formula, symmetry, method, result
AuGeTe, No. 14, r2SCAN+rVV10, field gradient Vzz (Ge) -13.1 ×10²¹ V/m²; field gradient's asymmetry (Ge) 0.35; quadrupole coupling size (Ge) 62.2 MHz; highest NQR line (Ge) 10.3 MHz; field gradient Vzz (Te) -3.65 ×10²¹ V/m²; field gradient's asymmetry (Te) 0.85
Mg4Pd2Ga3, C2/m, r²SCAN, field gradient Vzz (Pd) 4.37 ×10²¹ V/m²; field gradient's asymmetry (Pd) 0.32; quadrupole coupling size (Pd) 69.7 MHz; highest NQR line (Pd) 20.5 MHz
LaNiCuGa, No. 160, r²SCAN, field gradient Vzz (La) -8.32 ×10²¹ V/m²; field gradient's asymmetry (La) 0.00; quadrupole coupling size (La) 41.4 MHz; highest NQR line (La) 8.88 MHz; field gradient Vzz (Ni) 7.33 ×10²¹ V/m²; field gradient's asymmetry (Ni) 0.00
Sr2Ag3Ga4Al, P-4m2, r²SCAN, field gradient Vzz (Sr) 2.47 ×10²¹ V/m²; field gradient's asymmetry (Sr) 0.25; quadrupole coupling size (Sr) 18.2 MHz; highest NQR line (Sr) 3.02 MHz; field gradient Vzz (Al) -0.98 ×10²¹ V/m²; field gradient's asymmetry (Al) 0.00
Ba4SrMg5, P4/mmm, r²SCAN, field gradient Vzz (Sr) 1.84 ×10²¹ V/m²; field gradient's asymmetry (Sr) 0.00; quadrupole coupling size (Sr) 13.5 MHz; highest NQR line (Sr) 2.26 MHz
MgCoF6, No. 163, r2SCAN+U, field gradient Vzz (Mg) -0.44 ×10²¹ V/m²; field gradient's asymmetry (Mg) 0.00; quadrupole coupling size (Mg) 2.11 MHz; highest NQR line (Mg) 0.633 MHz; field gradient Vzz (Co) 14.1 ×10²¹ V/m²; field gradient's asymmetry (Co) 0.00
Fe13Ge3, No. 221, r²SCAN, field gradient Vzz (Ge) -1.06 ×10²¹ V/m²; field gradient's asymmetry (Ge) 0.00; quadrupole coupling size (Ge) 5.00 MHz; highest NQR line (Ge) 0.834 MHz
KRaEuWO6, No. 216, r²SCAN, field gradient Vzz (W) -0.56 ×10²¹ V/m²; field gradient's asymmetry (W) 0.00; field gradient Vzz (O) -1.38 ×10²¹ V/m²; field gradient's asymmetry (O) 0.68; quadrupole coupling size (O) 0.856 MHz; highest NQR line (O) 0.239 MHz
C12H11NO6, P-1, r2SCAN+rVV10, field gradient Vzz (N) -2.54 ×10²¹ V/m²; field gradient's asymmetry (N) 0.12; quadrupole coupling size (N) 1.26 MHz; highest NQR line (N) 0.979 MHz
Hf2Rh3In2, No. 166, r²SCAN, field gradient Vzz (Hf) 26.0 ×10²¹ V/m²; field gradient's asymmetry (Hf) 0.00; quadrupole coupling size (Hf) 2116 MHz; highest NQR line (Hf) 453 MHz; field gradient Vzz (In) -8.90 ×10²¹ V/m²; field gradient's asymmetry (In) 0.00
Cd2SbP2I, No. 15, r2SCAN+rVV10, field gradient Vzz (Cd) 13.4 ×10²¹ V/m²; field gradient's asymmetry (Cd) 0.84; field gradient Vzz (Sb) -31.7 ×10²¹ V/m²; field gradient's asymmetry (Sb) 0.67; quadrupole coupling size (Sb) 416 MHz; highest NQR line (Sb) 116 MHz
CsLiZnCl4, No. 11, r2SCAN+rVV10, field gradient Vzz (Cs) -2.07 ×10²¹ V/m²; field gradient's asymmetry (Cs) 0.17; quadrupole coupling size (Cs) 0.172 MHz; highest NQR line (Cs) 0.037 MHz; field gradient Vzz (Li) -0.021 ×10²¹ V/m²; field gradient's asymmetry (Li) 0.99
Tl2SrUF8, No. 47, r2SCAN+U, field gradient Vzz (Tl) 9.23 ×10²¹ V/m²; field gradient's asymmetry (Tl) 0.97; field gradient Vzz (Sr) -5.46 ×10²¹ V/m²; field gradient's asymmetry (Sr) 0.57; quadrupole coupling size (Sr) 40.3 MHz; highest NQR line (Sr) 6.53 MHz
LaNiC2, No. 9, r²SCAN, field gradient Vzz (La) 5.34 ×10²¹ V/m²; field gradient's asymmetry (La) 0.52; quadrupole coupling size (La) 26.6 MHz; highest NQR line (La) 5.54 MHz; field gradient Vzz (Ni) -1.56 ×10²¹ V/m²; field gradient's asymmetry (Ni) 0.92
CaPd2Zn2, No. 139, r²SCAN, field gradient Vzz (Ca) -1.63 ×10²¹ V/m²; field gradient's asymmetry (Ca) 0.00; quadrupole coupling size (Ca) 1.61 MHz; highest NQR line (Ca) 0.345 MHz; field gradient Vzz (Pd) 6.32 ×10²¹ V/m²; field gradient's asymmetry (Pd) 0.00
CsC3N3Se3, No. 15, r2SCAN+rVV10, field gradient Vzz (Cs) -7.45 ×10²¹ V/m²; field gradient's asymmetry (Cs) 0.62; quadrupole coupling size (Cs) 0.618 MHz; highest NQR line (Cs) 0.127 MHz